Computed values

Task: estimate the r2SCAN result for Eu2Pd6Si (R-3m).
Answer: mean atomic volume 18 Å³ per atom

Task: estimate the r2SCAN result for Ni2PdGa3 (No. 65).
Answer: mean atomic volume 15 Å³ per atom